First-principles data

crystal	symmetry	system	theory	remark	result
otherwise H-terminated Si(001)-2×1	-	band of the Si-C stretch of CH3 bonded to Si (mixed with the wag of SiH2 bonded to C and Ge; one mode per cell) at the reacting site after the step SiH3CH3(g) → SiH2CH3* + H* (at the two atoms of one dimer (bare Ge and bare Ge)), 2.4 nm² supercell	r²SCAN+rVV10	the product may have lower forms	harmonic vibrational wavenumber ν̃ 710 cm⁻¹; harmonic frequency ω of the deuterated analog (D for H) 632 cm⁻¹
beta-silicon nitride	P6_3/m, No. 176	defect pair of substitutional Ge on the Si site and H in an interstitial position, charge +1, C1 symmetry, local vibrational mode: the 3rd highest of 4, a bend or wag of H across its bond to N	RPBE at r²SCAN's lattice	-	ω_harm 1331 cm⁻¹
ring-opening reaction of cyclo[CCCH(O)CHCHCH]* to adsorbed CCHCHCHCH(C)O over Ru(10-11)	-	-	harmonic transition-state theory on rev-vdW-DF2	this method missed its lab check on barriers	log10 of the forward rate constant in s⁻¹ at 200 °C 3.0; log10 of the forward rate constant in s⁻¹ at 300 °C 4.8; log10 of the forward rate constant in s⁻¹ at 400 °C 6.1; log10 of the reverse rate constant in s⁻¹ at 300 °C 1.6
α-cristobalite SiO2(101) surface with a single-silanol density of 4.9 nm⁻²	-	reaction O-TaCl4* + SiH4 → O-TaHCl3* + SiH3Cl (ligand swap with a co-reactant; following O-H* + TaCl5 → O-TaCl4* + HCl; the grafted Ta is bonded to one O and one OH of the surface), surface cell area 1.63 nm²	RPBE//r²SCAN+rVV10	not checked against measurements	E_ads before reaction (negative = bound) 0.05 eV; reaction energy with both reactants and products at infinite separation 0.01 eV; E(separated products, best site found) − E(separated reactants) 0.17 eV; E(adsorbed products) − E(separated reactants), before desorption 0.17 eV; energy needed to release the adsorbed product into the gas phase -0.16 eV
glassy Ga2O3	-	O atom (bonded to 3 Ga; 3.43 Å from the defect) at interstitial H (charge -1; as a hydroxyl; nearest metals Ga at 2.4 Å, Ga at 2.4 Å, Ga at 2.5 Å, Ga at 2.8 Å and Ga at 3.2 Å)	HSE06 on r²SCAN geometries	such values missed their lab check; a learned potential made the glass; metals trap two of the electrons, and in HSE06 such forms are almost never as stable as charge +1; includes a lasting rearrangement of the glass	nuclear quadrupole coupling constant C_Q of ¹⁷O 4.21 MHz
gaseous ScMe2(OH)	-	name: hydroxodimethylscandium	r²SCAN-D4//ωB97X-D3(BJ)	not checked against measurements	ionization energy without geometry relaxation 8.26 eV; adiabatic IE 7.81 eV; vertical first electron affinity 0.42 eV; adiabatic electron affinity 0.64 eV; first VDE of the corresponding monoanion 0.80 eV
gaseous Mo(tBu)Cl5	-	name: (tert-butyl)pentachloromolybdenum	PBE0-D3(BJ)//ωB97X-D3(BJ)	not checked against measurements; lacks the spin-orbit correction	anion vertical detachment energy (after anion rearrangement) 2.45 eV
substrate-free Hf0.5Zr0.5O2 film with a thickness of 5 cation layers, cut parallel to the (111) plane of the polar Pca21 crystal	-	slab with 4 additional O per side in a 45 Å² cell forming surface peroxide, c as the polar axis, Hf planes alternating with Zr planes	LDA on r²SCAN+rVV10 geometries	not checked against measurements	E(parent bulk) − E(monoclinic P21/c bulk) 43.3 meV per cation; vacuum level on the side the polarization points toward minus that on the opposite side -1.04 eV
[VOF5]3- in aqueous media	-	six-coordinate octahedral, total spin 1/2	B3LYP-D4/C-PCM with no outer waters	-	shortest V–F bond length 1.963 Å; longest V–F bond length 2.061 Å; d(V–O_oxo) 1.643 Å
AlN with an amorphous structure	-	reaction Al-N + H2O → Al-OH + H-N of one molecule with one Al-N bond, one representative bond of length 1.83 Å between the attacked Al (bound to 4 N) and the departing N (bound to 4 Al, at 104°, 108° and 114° to the bond)	rev-vdW-DF2 on r²SCAN+rVV10 geometries	the same calculation in r2SCAN+rVV10 missed its lab check on reaction energies; a learned potential made the glass; other bonds change too; the search is unsure in glasses with a metal; the molecule falls apart with no barrier; the attacked bond doesn't fully break	overall reaction energy from the free gas molecule and guest-free glass to the product (negative if downhill) 2.01 eV
diffusion of the Mo vacancy along the coincidence interface of tetragonal MoSi2(110) with N-terminated wurtzite AlN(000-1)	-	coincidence-site match of 4:9 surface cells, θ = 0.1°, AlN strain -2.8%, -3.1%	RPBE	the same calculation in r2SCAN missed its lab check; an idealized interface	defect segregation energy with respect to bulk MoSi2 (negative = bound) -2.31 eV
dissociative electron capture by gaseous SiH3(NCO) to give SiH2(NCO)⁻ and atomic hydrogen	-	-	CCSD(T)//ωB97X-D3(BJ)	not checked against measurements	0 K thermochemical threshold energy 2.00 eV